Calculated properties

Q: What does r2SCAN+rVV10 give for the reaction Mo(cht)(CO)3 → Mo(cht)(CO)2* + CO (Mo(cht)(CO)3 = tricarbonyl(cycloheptatriene)molybdenum) at a full inhibitor layer of acetylacetone (enol) (bound by Hacac + OH* → C5H7O2* + H2O; 3.6 per nm²) on amorphous Al$_{2}$O$_{3}$ with 7.2×10¹⁴ OH/cm² (supercell area of 1.11 nm²) (remark: a surface atom is drawn up, over an unknown barrier; an unconfirmed saddle; one patch of a glass that a learned potential made; the slab has a lower form)?
A: The QTAIM charge of the reacting O atom at the transition state is -1.40 e, the QTAIM charge of the reacting Mo atom at the transition state is 1.41 e and the QTAIM charge of the reacting C atom at the transition state is 1.10 e.